{"compound": "BeCdGe2As4", "space_group": "I-4", "method": "r2SCAN", "K_0 [GPa]": 68}
{"compound": "AuTi₄C₂S", "space_group": "P6̄m2, No. 187", "method": "r2SCAN", "K_0 [GPa]": 177}
{"compound": "La2RuRh4B4", "space_group": "Fmmm", "method": "r2SCAN", "K_0 [GPa]": 191}
{"compound": "Fe₅VNb₂B₂", "space_group": "P4/mbm, No. 127", "method": "r2SCAN", "K_0 [GPa]": 184}
{"compound": "Cu₃Mg₅", "space_group": "P4/mmm, No. 123", "method": "r2SCAN", "K_0 [GPa]": 61}
{"compound": "CuZrSi", "space_group": "I4/mmm, No. 139", "method": "r2SCAN", "K_0 [GPa]": 151}
{"compound": "AlPtZr", "space_group": "P6̄2m, No. 189", "method": "r2SCAN", "K_0 [GPa]": 166}
{"compound": "ZrTiCo11", "space_group": "Imm2", "method": "r2SCAN", "K_0 [GPa]": 192}
{"compound": "AlInSr₂O₅", "space_group": "Cmc2₁, No. 36", "method": "r2SCAN", "K_0 [GPa]": 82}
{"compound": "Pt5AuSi", "space_group": "P4/mmm", "method": "r2SCAN", "K_0 [GPa]": 228}
{"compound": "Mg8Sn2Bi", "space_group": "C2/m", "method": "r2SCAN", "K_0 [GPa]": 37}
{"compound": "Ga₈Cu₄Yb", "space_group": "I4/mmm, No. 139", "method": "r2SCAN", "K_0 [GPa]": 97}
{"compound": "VAg₅S₄F₂", "space_group": "Amm2, No. 38", "method": "r2SCAN", "K_0 [GPa]": 58}
{"compound": "In₄MgSc₃", "space_group": "I4/mmm, No. 139", "method": "r2SCAN", "K_0 [GPa]": 67}
{"compound": "Ta4NbIn", "space_group": "C2/m", "method": "r2SCAN", "K_0 [GPa]": 179}
{"compound": "CaMg2Ag4Al", "space_group": "R-3m", "method": "r2SCAN", "K_0 [GPa]": 51}